Computed values

Q: What does RPBE on r²SCAN+rVV10 geometries give for one Y atom on suspended single-layer 1H-MoTe₂ containing one Mo vacancy (remark: not checked against measurements; leaving the opening costs more)?
A: The activation energy for penetration of the sheet from its lowest-energy site is 4.45 eV.